First-principles data

crystal & symmetry & system & functional & remark & relative energy vs. the P31c polymorph [meV/atom] \\
\hline
beta-N4Si3 & P63/m, hexagonal & P63 starting geometry & PBEsol & doubtful: it includes the strain energy of another functional's geometry & -0.30 \\